Formula & Space group & Case & Theory & Remark & Result \\
\hline
La2CrMoO8 & C2 & [001] axis strained uniaxially by +1% & HSE06 & - & max. atomic spin moment ms 1.665 μ_B \\
HfTiS2Se2 & P3m1 & - & r2SCAN+rVV10 & without LO-TO splitting & top zone-centre optical mode 340 1/cm \\
TaNb6Pd & Pm-3 & - & r2SCAN+SOC & - & D(E) averaged from about 0.2 eV below to about 0.2 eV above EF 1.321 states/eV per atom \\
Cr6O & P-31m & - & HSE06 & - & lowest optical-branch frequency at the BZ center (negative for an imaginary mode) 83.17 1/cm \\
MgHg4STe4 & I-4m2 & -0.75% biaxial strain in the (001) plane & B3PW91 & - & calculated direct gap Eg,dir 0.721 eV \\
Ca2SnO4 & Pbam & - & r2SCAN+D3(BJ) & - & E_f -2.8 eV/atom \\
YSc2GaN4 & Pmmm & lattice fixed to that of YSc2InN4 & HSE06 & - & calculated energy gap 1.6 eV \\
Ga3AlP3Sb & Amm2 & - & HSE06 & - & lowest optical-branch frequency at the BZ center (negative for an imaginary mode) 58.30 1/cm \\
CuInSiSe4 & I-4 & - & MACE-MPA-0 (machine-learned potential) & without LO-TO splitting & top zone-centre optical mode 386 1/cm \\
Pb2SSe & I41/amd & at 3 GPa & SevenNet-l3i5 (machine-learned potential) & without LO-TO splitting & top zone-centre optical mode 178 1/cm \\
SrCa5P3At3 & Cm & at 3 GPa & r²SCAN & without LO-TO splitting & top zone-centre optical mode 290 1/cm \\
Ba2AlBiO6 & Fm-3m & lattice fixed to that of Ba2ScBiO6 & WC & - & calculated energy gap 0.0 eV \\